Simulation summary

Crystal & Symmetry & Functional & Result \\
\hline
MgCoC & P4$_2$/mmc, No. 131 & r²SCAN & volume 12 Å³/atom \\
VRuAs & P-62m, No. 189 & r²SCAN & largest atomic moment 1.95 μB; magnetisation 0.00 T; size of the spin polarisation at Fermi level 0.00 %; lead of parallel spins over the best other order -53 meV per magnetic atom \\